Computed values

Calculations on an orthorhombic SrZrO3(010)/tetragonal ZnGa2Te4(100) junction with r2SCAN+rVV10 yield a work of separation per unit area of 0.33 J m⁻², a shortest nearest-neighbour distance across the interface of 2.74 Å and a dipole potential step across the interface of -1.10 eV.

With r2SCAN+rVV10 with HSE06 band edges, we obtain for the cubic ScF3(110)/cubic InP(110) heterojunction a VBO (ScF3 − InP) of -5.54 eV and a CBO (ScF3 − InP) of 1.87 eV.

Calculations on a W(110) (Pm-3n)/cubic RuAl(110) junction with r2SCAN+rVV10 yield a work of separation per unit area of 4.98 J m⁻², a shortest nearest-neighbour distance across the interface of 2.40 Å and a ΔΦ (W relative to RuAl) of -0.10 eV.

Calculations on an orthorhombic TiB(001)/hexagonal WC(10-10) junction with r2SCAN+rVV10 yield a work of separation per unit area of 4.87 J m⁻², a shortest nearest-neighbour distance across the interface of 1.59 Å and a ΔΦ (TiB relative to WC) of -1.89 eV.

With r2SCAN+rVV10, we obtain for Pt3Sn(111) on a HfO2(210) (polar orthorhombic hafnia type) substrate a metal–substrate distance of 2.07 Å.

Calculations on a cubic Cr(111)/monoclinic Bi2O3(10-1) junction with r2SCAN+rVV10 yield a shortest nearest-neighbour distance across the interface of 1.87 Å and a dipole potential step across the interface of 0.70 eV.

With r2SCAN+rVV10 with HSE06 band edges, we obtain for a film of rhombohedral Bi(01-15) on cubic TiCoSb(100) (remark: this method failed a lab check: a barrier's change between two metals on one substrate) a Schottky barrier height for electrons of 0.68 eV and a Schottky barrier height for holes of 0.72 eV.

Calculations on R-3m SrZrN2(10-14) on C2221 Y3TaO7(110) with r2SCAN+rVV10 with HSE06 band edges yield a VBO (SrZrN2 − Y3TaO7) of 2.63 eV and a CBO (SrZrN2 − Y3TaO7) of -1.29 eV.

Calculations on Yb3Si5 on AlGaN2(0001) with r2SCAN with HSE06 band edges (remark: this method failed its lab check) yield a Schottky barrier height for electrons of 1.67 eV and a Schottky barrier height for holes of 2.52 eV.

Calculations on the tetragonal AlInAs2(112) [zincblende (110)]/tetragonal CdSnAs2(110) heterojunction, lattice match 3 with HSE06 (remark: not checked against measurements) yield a VBO (AlInAs2 − CdSnAs2) of -0.30 eV and a CBO (AlInAs2 − CdSnAs2) of 0.92 eV.

With r²SCAN, we obtain for Ta3Ru in contact with HfO2 (remark: a learned potential made the glass) a Φm of the separated electrode of 4.107 eV and a rigid work of separation of 3.149 J m⁻².

With r2SCAN+rVV10, we obtain for an orthorhombic LaCrO3(001)/orthorhombic CaTiO3(001) junction a work of separation per unit area of 3.27 J m⁻², a shortest nearest-neighbour distance across the interface of 1.96 Å and a dipole potential step across the interface of 0.12 eV.